Compound, Functional, Remark, Thermochemical threshold energy at 0 K [eV]
gas-phase DEA reaction CH3I + e⁻ → CH2I⁻ + H, PBE0-D3(BJ)//ωB97X-D3(BJ), not checked against measurements, 3.17